tetragonal Sc6Ru4FeCo in P4/mmm, SL with (m, n) = (1, 1); PBEsol+SOC (remark: doubtful); electronic DOS in a window of about ±0.4 eV centered on the Fermi energy 0.877 states/eV per atom
orthorhombic ZrRhPdAg in Pmmm; LDA; electronic DOS in a window of about ±0.4 eV centered on the Fermi energy 0.335 states/eV per atom
orthorhombic Zr2Al3 in Fdd2; vdW-DF3-opt1; electronic DOS in a window of about ±0.4 eV centered on the Fermi energy 0.603 states/eV per atom
tetragonal ordered NdIn0.5Al0.5 in P4/mmm; HSE06 (remark: doubtful: the cell isn't fully relaxed); electronic DOS in a window of about ±0.4 eV centered on the Fermi energy 0.535 states/eV per atom; spin polarisation near the Fermi level 16.87 %; largest atomic spin magnetic moment 3.085 μ_B
tetragonal PtZn3 in I4/mmm; AM05; electronic DOS in a window of about ±0.4 eV centered on the Fermi energy 0.236 states/eV per atom
half-Heusler YbPdSb; LAK; electronic DOS in a window of about ±0.4 eV centered on the Fermi energy 0.709 states/eV per atom
cubic TaCo2 in Fd-3m; PBEsol; electronic DOS in a window of about ±0.4 eV centered on the Fermi energy 1.400 states/eV per atom; spin polarisation near the Fermi level -9.58 %; largest atomic spin magnetic moment 0.282 μ_B
hexagonal ordered Ba0.5Sr0.5NiS3 in P-6m2, SL with (m, n) = (1, 1); v2-sregTM (remark: doubtful: the average over energy may be far from the value at the Fermi level itself, and can even change the other way); electronic DOS in a window of about ±0.4 eV centered on the Fermi energy 0.419 states/eV per atom
trigonal NbMoNi6 in P-3m1, SL with (m, n) = (2, 2); MGGAC; electronic DOS in a window of about ±0.4 eV centered on the Fermi energy 0.754 states/eV per atom
MgPbBi2 in P4/mmm; PBEsol+D3(BJ); electronic DOS in a window of about ±0.4 eV centered on the Fermi energy 0.522 states/eV per atom
GdScCu4 in Pmna, 2 + 2 superlattice; PBEsol; electronic DOS in a window of about ±0.4 eV centered on the Fermi energy 0.730 states/eV per atom; spin polarisation near the Fermi level -6.79 %; largest atomic spin magnetic moment 7.020 μ_B
tetragonal AgHfZrPd in P4mm; SCAN; electronic DOS in a window of about ±0.4 eV centered on the Fermi energy 0.489 states/eV per atom
orthorhombic NbW3 in Immm; HSE06; electronic DOS in a window of about ±0.4 eV centered on the Fermi energy 0.330 states/eV per atom
monoclinic ordered ZrMo0.5W0.5Se4 in Pm, SL with (m, n) = (2, 2); GFN1-xTB (tight binding) (remark: doubtful: it relaxed to a cell whose proportions differ from the given one's by over 8%); electronic DOS in a window of about ±0.4 eV centered on the Fermi energy 0.650 states/eV per atom
monoclinic SrSb2 in P21/m; MS-PBEl; electronic DOS in a window of about ±0.4 eV centered on the Fermi energy 0.246 states/eV per atom
orthorhombic W4BC in Pca21, SL with (m, n) = (2, 2); OFR2; electronic DOS in a window of about ±0.4 eV centered on the Fermi energy 0.452 states/eV per atom
tetragonal BaSrHgSn in P4/mmm, SL with (m, n) = (1, 1); MS-PBEl; electronic DOS in a window of about ±0.4 eV centered on the Fermi energy 0.546 states/eV per atom
rhombohedral PtZnO2 in R-3m; LDA; electronic DOS in a window of about ±0.4 eV centered on the Fermi energy 0.623 states/eV per atom
hexagonal Hf2HgN in P63/mmc; r2SCAN; electronic DOS in a window of about ±0.4 eV centered on the Fermi energy 0.322 states/eV per atom
hexagonal Ti2Sb in P63/mmc; AM05; electronic DOS in a window of about ±0.4 eV centered on the Fermi energy 1.154 states/eV per atom
tetragonal ZrTaV2GeSi in P4mm, SL with (m, n) = (1, 1); r2SCAN; electronic DOS in a window of about ±0.4 eV centered on the Fermi energy 0.436 states/eV per atom
Pd3Cd in P63/mmc; r2SCAN; electronic DOS in a window of about ±0.4 eV centered on the Fermi energy 0.802 states/eV per atom
Ti6AgAu in Pm-3, 1 + 1 superlattice; AM05; electronic DOS in a window of about ±0.4 eV centered on the Fermi energy 1.195 states/eV per atom
HfTiZr2Ta4Ge4 in P4mm, 2 + 2 superlattice; PBEsol; electronic DOS in a window of about ±0.4 eV centered on the Fermi energy 0.514 states/eV per atom